{"compound": "pseudomorphic Ru/TaC(100) with a clean substrate surface", "system": "film thickness of 3 monolayers", "method": "r2SCAN+rVV10", "work function [eV]": 4.24, "nearest-neighbour distance between first-layer atoms and substrate C atoms [angstrom]": 1.99, "q_Bader per atom (first layer) [e]": -0.14, "unsigned Hirshfeld spin moment per atom in the outermost layer [Bohr magnetons]": 0.85, "d-band center of the top layer relative to the Fermi level [eV]": -1.41}
{"compound": "cubic IrAl", "space_group": "#221", "system": "freestanding (110) thin film (t = 0.64 nm), 3 atomic planes, ordered array of 7.9 Cl adatoms per nm² on the upper surface", "method": "PBEsol on rescaled r2SCAN geometries", "remark": "this method missed its lab check on elements' work functions", "WF (avg. of top and bottom faces) [eV]": 5.17}
{"compound": "cubic cobalt disilicide", "space_group": "#225", "system": "freestanding (100) thin film (t = 0.71 nm), thickness 5 atomic layers, two Si-terminated surfaces, plus an ordered top-side H adlayer, areal density 7.1 at./nm²", "method": "RPBE on rescaled r2SCAN geometries", "remark": "this method missed its lab check on elements' work functions", "WF (avg. of top and bottom faces) [eV]": 4.64}
{"compound": "Al(110) surface carrying 6.7 adsorbed nitrogen atoms per nm², with no termination before adsorption", "system": "in-plane supercell area: 0.90 nm2", "method": "r2SCAN+rVV10", "remark": "a rebuilt layer, which a real surface needn't reach; this method missed its lab check on level shifts", "work function [eV]": 4.47, "ΔΦ relative to the unmodified surface [eV]": 0.29}
{"compound": "NiSi2", "space_group": "Fm-3m", "system": "free-standing 4.97 nm thick (111) film, 48 atomic layers, both faces Si-terminated and cut 0.78 Å above the next Ni layer", "method": "RPBE on rescaled r2SCAN geometries", "remark": "this method missed its lab check on elements' work functions", "work function [eV]": 4.50}
{"compound": "an adlayer of Me-amd on Co(0001)", "system": "1.33 nm² cell, Me-amd: N,N'-dimethylacetamidinate", "method": "rev-vdW-DF2", "work function at a coverage of 3.0 per nm² [eV]": 2.73, "average QTAIM (Bader) charge per adsorbate at 3.0 nm⁻² [e]": -0.54, "work function at a coverage of 3.8 per nm² [eV]": 2.68, "average QTAIM (Bader) charge per adsorbate at 3.8 nm⁻² [e]": -0.53}
{"compound": "bare Mo(110) slab", "system": "full inhibitor layer of butylphosphonic acid (bound by BuPO3H2 → PC4H10O3* + ½ H2), 1.54 nm² supercell, coverage of 5.9 molecules/nm²", "method": "r2SCAN+rVV10", "work function [eV]": 2.53}
{"compound": "NH3-covered Si-terminated HfSi(210) surface (cell axes b < c < a)", "system": "periodic surface cell of 1.07 square nanometres", "method": "rev-vdW-DF2", "work function at a coverage of 6.5 per nm² [eV]": 2.12, "average QTAIM (Bader) charge per adsorbate at 6.5 nm⁻² [e]": -0.09, "work function at a coverage of 7.5 per nm² [eV]": 2.17, "average QTAIM (Bader) charge per adsorbate at 7.5 nm⁻² [e]": -0.10}
{"compound": "silver film strained to the in-plane lattice constant of monolayer WS2", "system": "film thickness of 3 monolayers", "method": "r2SCAN+rVV10", "work function [eV]": 3.87, "nearest-neighbour distance between first-layer atoms and substrate S atoms [angstrom]": 2.56, "q_Bader per atom (first layer) [e]": 0.05, "unsigned Hirshfeld spin moment per atom in the outermost layer [Bohr magnetons]": 0.00, "d-band center of the top layer relative to the Fermi level [eV]": -4.34}
{"compound": "cubic rhodium", "space_group": "#225", "system": "freestanding (100) thin film (t = 0.76 nm), 4 atomic planes, ordered array of 6.9 O adatoms per nm² on the upper surface", "method": "DFT-r2SCAN", "remark": "this method missed its lab check on elements' work functions", "WF (avg. of top and bottom faces) [eV]": 5.33}
{"compound": "adlayer of TiCp on Al-terminated γ-TiAl(110)", "system": "periodic surface cell of 1.83 square nanometres", "method": "rev-vdW-DF2", "remark": "at best metastable in rev-vdW-DF2; a forced packing, past saturation", "work function at a coverage of 4.9 per nm² [eV]": 3.46, "average QTAIM (Bader) charge per adsorbate at 4.9 nm⁻² [e]": 0.12}
{"compound": "orthorhombic nickel monosilicide", "space_group": "#62", "system": "freestanding (100) thin film (t = 0.77 nm), 12 atomic planes, both surfaces ending in Si 0.87 Å above the adjacent Ni plane as cut, ordered Cl overlayer adsorbed on the upper surface at a coverage of 5.4 atoms nm⁻²", "method": "PBEsol on rescaled r2SCAN geometries", "remark": "this method missed its lab check on elements' work functions", "WF (avg. of top and bottom faces) [eV]": 4.76}
{"compound": "OH adsorbed on Al/Co-terminated CoAl(110)", "system": "periodic surface cell of 0.91 square nanometres", "method": "rev-vdW-DF2", "remark": "lies above a mixture of thinner and denser layers in rev-vdW-DF2", "work function at a coverage of 6.6 per nm² [eV]": 2.69, "average QTAIM (Bader) charge per adsorbate at 6.6 nm⁻² [e]": -0.87, "work function at a coverage of 8.8 per nm² [eV]": 2.35, "average QTAIM (Bader) charge per adsorbate at 8.8 nm⁻² [e]": -0.88}
{"compound": "Si/Ti-terminated (131) surface of C54-type TiSi2 with an adsorbed CH layer (lattice constants a < b < c)", "system": "periodic surface cell of 1.11 square nanometres", "method": "rev-vdW-DF2", "remark": "the surface itself rearranges", "work function at a coverage of 10.9 per nm² [eV]": 3.83, "average QTAIM (Bader) charge per adsorbate at 10.9 nm⁻² [e]": -1.77}
{"compound": "bare W(110) slab", "system": "inhibitor layer of (3-aminopropyl)triethoxysilane (bound by APTES → SiC7H18NO2* + C2H5O*), 1.48 nm² supercell, coverage of 0.7 molecules/nm²", "method": "r2SCAN+rVV10", "work function [eV]": 3.07}
{"compound": "Cu(110) surface carrying 1.4 adsorbed bromine atoms per nm², with no termination before adsorption", "system": "in-plane supercell area: 0.72 nm2", "method": "r2SCAN+rVV10", "remark": "this method missed its lab check on level shifts", "work function [eV]": 4.96, "ΔΦ relative to the unmodified surface [eV]": 0.42}
{"compound": "layer of CHC adsorbed on the scandium/silicon-terminated (010) facet of ScSi (indexed with c < a < b)", "system": "periodic surface cell of 1.16 square nanometres", "method": "rev-vdW-DF2", "work function at a coverage of 0.9 per nm² [eV]": 3.23, "average QTAIM (Bader) charge per adsorbate at 0.9 nm⁻² [e]": -1.96, "work function at a coverage of 1.7 per nm² [eV]": 3.47, "average QTAIM (Bader) charge per adsorbate at 1.7 nm⁻² [e]": -2.00, "work function at a coverage of 2.6 per nm² [eV]": 3.68, "average QTAIM (Bader) charge per adsorbate at 2.6 nm⁻² [e]": -1.53}
{"compound": "iron film strained to the in-plane lattice constant of fcc Co(100)", "system": "film thickness of 2 monolayers", "method": "r2SCAN+rVV10", "work function [eV]": 4.92, "nearest-neighbour distance between first-layer atoms and substrate Co atoms [angstrom]": 2.57, "q_Bader per atom (first layer) [e]": 0.11, "unsigned Hirshfeld spin moment per atom in the outermost layer [Bohr magnetons]": 2.93, "d-band center of the top layer relative to the Fermi level [eV]": -1.11}
{"compound": "PF3* on Ir(111)", "system": "periodic surface cell of 1.03 square nanometres", "method": "rev-vdW-DF2", "remark": "at best metastable in rev-vdW-DF2; a forced packing, past saturation", "work function at a coverage of 7.8 per nm² [eV]": 5.81, "average QTAIM (Bader) charge per adsorbate at 7.8 nm⁻² [e]": 0.12}
{"compound": "CH3C overlayer on tetragonal MoSi2(110) (mixed Mo/Si termination)", "system": "periodic surface cell of 1.25 square nanometres", "method": "rev-vdW-DF2", "remark": "the surface itself rearranges", "work function at a coverage of 8.8 per nm² [eV]": 3.51, "average QTAIM (Bader) charge per adsorbate at 8.8 nm⁻² [e]": -1.46, "work function at a coverage of 9.6 per nm² [eV]": 3.52, "average QTAIM (Bader) charge per adsorbate at 9.6 nm⁻² [e]": -1.46, "work function at a coverage of 10.4 per nm² [eV]": 3.51, "average QTAIM (Bader) charge per adsorbate at 10.4 nm⁻² [e]": -1.47}
{"compound": "cubic ruthenium aluminide", "space_group": "#221", "system": "unsupported Ø 0.96 nm nanowire with [111] axial orientation, made, wire stoichiometry Al14Ru14, 28 atoms in the 1D unit cell", "method": "RPBE on rescaled r2SCAN geometries", "remark": "this method missed its lab check on elements' work functions", "work function [eV]": 4.37}
{"compound": "one Rh atom on free-standing graphene with a single C vacancy under 6% biaxial tensile strain", "system": "as adsorbed, periodic sheet model with 71 atoms", "method": "r2SCAN+rVV10", "φ on the metal-atom side [eV]": 4.49}
{"compound": "initially unpassivated NiAl(110) with sulfur adsorbed to an areal density of 13.0 atoms/nm²", "system": "in-plane supercell area: 0.92 nm2", "method": "RPBE//r2SCAN+rVV10", "remark": "a rebuilt layer, which a real surface needn't reach; r2SCAN+rVV10 missed its lab check on level shifts", "work function [eV]": 5.18, "ΔΦ relative to the unmodified surface [eV]": 0.56}
{"compound": "N/Ni(111) adlayer system with atomic N", "system": "periodic surface cell of 0.85 square nanometres", "method": "rev-vdW-DF2", "remark": "the surface itself rearranges; at best metastable in rev-vdW-DF2", "work function at a coverage of 14.2 per nm² [eV]": 6.00, "average QTAIM (Bader) charge per adsorbate at 14.2 nm⁻² [e]": -0.87}
{"compound": "Me-amd adlayer on Ru(10-15)", "system": "1.35 nm² cell, Me-amd: N,N'-dimethylacetamidinate", "method": "rev-vdW-DF2", "work function at a coverage of 3.0 per nm² [eV]": 2.77, "average QTAIM (Bader) charge per adsorbate at 3.0 nm⁻² [e]": -0.44, "work function at a coverage of 3.7 per nm² [eV]": 2.62, "average QTAIM (Bader) charge per adsorbate at 3.7 nm⁻² [e]": -0.46}
{"compound": "orthorhombic iridium monosilicide", "space_group": "#62", "system": "unsupported Ø 0.42 nm nanowire with [001] axial orientation, made, wire stoichiometry Ir3Si3, 6 atoms in the 1D unit cell", "method": "RPBE on rescaled r2SCAN geometries", "remark": "this method missed its lab check on elements' work functions; partly reconstructed from the ideal cut; counted from a Fermi level inside its gap", "work function [eV]": 4.69}
{"compound": "CH3C adlayer on the Al-terminated Al3Ta(110) surface", "system": "periodic surface cell of 1.4 square nanometres", "method": "rev-vdW-DF2", "work function at a coverage of 5.7 per nm² [eV]": 3.82}
{"compound": "MoP", "space_group": "P-6m2", "system": "free-standing 1.11 nm thick (0001) film, 7 atomic layers, both faces Mo-terminated, with 5.5 H atoms/nm² adsorbed in an ordered layer on the top face", "method": "PBEsol on rescaled r2SCAN geometries", "remark": "this method missed its lab check on elements' work functions", "WF (avg. of top and bottom faces) [eV]": 4.22}
{"compound": "pseudomorphic Rh/Ag(100)", "system": "film thickness of 3 monolayers", "method": "r2SCAN+rVV10", "work function [eV]": 4.93, "nearest-neighbour distance between first-layer atoms and substrate Ag atoms [angstrom]": 2.82, "q_Bader per atom (first layer) [e]": -0.07, "unsigned Hirshfeld spin moment per atom in the outermost layer [Bohr magnetons]": 0.51, "d-band center of the top layer relative to the Fermi level [eV]": -1.53}
{"compound": "tetragonal tantalum phosphide", "space_group": "#109", "system": "freestanding (112) thin film (t = 1.74 nm), thickness: 16 atomic layers, surfaces: nonequivalent, top termination: Ta", "method": "RPBE on rescaled r2SCAN geometries", "remark": "this method missed its lab check on elements' work functions", "WF (avg. of top and bottom faces) [eV]": 3.99}
{"compound": "H-covered tetragonal WSi2(112) surface with Si termination (atomic H adlayer)", "system": "periodic surface cell of 1.24 square nanometres", "method": "rev-vdW-DF2", "remark": "the surface itself rearranges", "work function at a coverage of 19.3 per nm² [eV]": 4.79, "average QTAIM (Bader) charge per adsorbate at 19.3 nm⁻² [e]": -0.55}
{"compound": "initially clean TiN(100) after O-for-N substitution at 5.6 nm⁻²", "system": "in-plane supercell area: 0.71 nm2", "method": "RPBE//r2SCAN+rVV10", "work function [eV]": 2.27, "ΔΦ relative to the unmodified surface [eV]": -0.36}